DFT results

cyclo[CCCHCHCH] adsorbed on Si-terminated PtSi(011) (axes b < a < c) precovered with 12.7 Pt per nm², 1.58 nm² surface supercell by rev-vdW-DF2 (remark: the surface itself rearranges; the layer rearranges into a lower form than its reference; the layer is metastable) -> shortest C–Pt bond length between adsorbate and surface 2.00 Å, longest carbon-carbon bond length in the adsorbate 1.48 Å, largest C-H bond length inside the adsorbate 1.10 Å
cyclo-CH$_2$CH$_2$CH$_2$CHCHCH adsorbed on Pt(111) by rev-vdW-DF2 -> shortest C–Pt bond length between adsorbate and surface 2.12 Å, longest carbon-carbon bond length in the adsorbate 1.52 Å